Al2 Ga1 N3 in Cm, ordered Cm structure with 50% unlike-atom pairs
functional: PBE+D3
remark: doubtful: it includes the strain energy of another functional's geometry
energy relative to the Cm order with 44% unlike pairs: -4.093 meV/atom